Computed values

We ran r²SCAN on xenotime holmium orthophosphate and found that its ν of the strongest IR band is 991 cm^-1, its IR intensity of the most intense mode is 2152 km/mol, its total infrared intensity is 4714 km/mol and its highest LO frequency of the IR-active modes is 1189 cm^-1.
When Cu3NbSeS3 in R3m, no. 160 is calculated with r²SCAN, the ν of the strongest IR band is 428 cm^-1, the IR intensity of the most intense mode is 342 km/mol, the total infrared intensity is 459 km/mol and the highest LO frequency of the IR-active modes is 437 cm^-1.
When YZrF7 in P2_1, no. 4 is calculated with r²SCAN, the ν of the strongest IR band is 499 cm^-1, the IR intensity of the most intense mode is 711 km/mol, the total infrared intensity is 3646 km/mol and the highest LO frequency of the IR-active modes is 638 cm^-1.
When 6H-cadmium(II) iodide in P3m1, no. 156 is calculated with r2SCAN+rVV10 and r2SCAN, the ν of the strongest IR band is 85 cm^-1, the IR intensity of the most intense mode is 213 km/mol, the total infrared intensity is 251 km/mol and the highest LO frequency of the IR-active modes is 150 cm^-1.
When cubic hafnium pyrovanadate in Pa-3, no. 205 is calculated with r²SCAN, the ν of the strongest IR band is 808 cm^-1, the IR intensity of the most intense mode is 10925 km/mol, the total infrared intensity is 18153 km/mol and the highest LO frequency of the IR-active modes is 1031 cm^-1.
When Cr3W(PO4)6 in P1, no. 1 is calculated with r2SCAN+U and HSE06, the ν of the strongest IR band is 863 cm^-1, the IR intensity of the most intense mode is 7282 km/mol, the total infrared intensity is 64265 km/mol and the highest LO frequency of the IR-active modes is 1251 cm^-1.
We ran r²SCAN on BiSnSbO6 in P-31c, no. 163 and found that its ν of the strongest IR band is 395 cm^-1, its IR intensity of the most intense mode is 2334 km/mol, its total infrared intensity is 8591 km/mol and its highest LO frequency of the IR-active modes is 671 cm^-1.
We ran r2SCAN+U and HSE06 on ZrVO4 in I4_1/a, no. 88 and found that its ν of the strongest IR band is 610 cm^-1, its IR intensity of the most intense mode is 3348 km/mol, its total infrared intensity is 8781 km/mol and its highest LO frequency of the IR-active modes is 856 cm^-1.
We ran r2SCAN+U and HSE06 on CaTi4O8 in P-1, no. 2 and found that its ν of the strongest IR band is 321 cm^-1, its IR intensity of the most intense mode is 2261 km/mol, its total infrared intensity is 14315 km/mol and its highest LO frequency of the IR-active modes is 779 cm^-1.
We ran r²SCAN on Y4Al4O11 in P1, no. 1 and found that its ν of the strongest IR band is 443 cm^-1, its IR intensity of the most intense mode is 2171 km/mol, its total infrared intensity is 18206 km/mol and its highest LO frequency of the IR-active modes is 747 cm^-1.
When CuAuF6 in R-3, no. 148 is calculated with r2SCAN and HSE06, the ν of the strongest IR band is 517 cm^-1, the IR intensity of the most intense mode is 1948 km/mol, the total infrared intensity is 5122 km/mol and the highest LO frequency of the IR-active modes is 589 cm^-1.
When Co2TeO3 in C2/c is calculated with r2SCAN+U and HSE06, the ν of the strongest IR band is 504 cm^-1, the IR intensity of the most intense mode is 983 km/mol, the total infrared intensity is 3787 km/mol and the highest LO frequency of the IR-active modes is 654 cm^-1.